[r2SCAN meta-GGA] tetragonal CaZnF4 (I41/a, no. 88): theoretical density = 3.97 g/cc, signed distance to the hull of all other phases (positive above) = 13 meV atom⁻¹, cohesive energy = 4.58 eV atom⁻¹
[HSE06 hybrid DFT] orthorhombic CuSbTeSe (Cmc21, no. 36): formation energy = -0.2 eV atom⁻¹